MgIn3 in Pm-3m, (111) surface, ending in MgIn3 over MgIn3 by r²SCAN => E_vac − EF 3.9 eV
YIrGe2 in Immm, no. 71, (001) facet, 2 Y termination above 2 Ge by r²SCAN => E_vac − EF 2.4 eV
MgTiZn2 in P4/mmm, no. 123, (100) facet, MgZn termination above TiZn by r²SCAN => E_vac − EF 3.9 eV
ZrIrSn in P-62m, no. 189, (0001) facet, Zr3Ir termination above Ir2Sn3 by r²SCAN => E_vac − EF 3.5 eV